Simulation summary

Within DFT-PBEsol, a (10-10)-oriented film of Ta2C (approximately 8 Å thick, with Nb on the outermost Ta sites) is found to have a density of electronic states g(E) within roughly 0.2 eV on either side of the Fermi level of 0.791 states/eV per atom.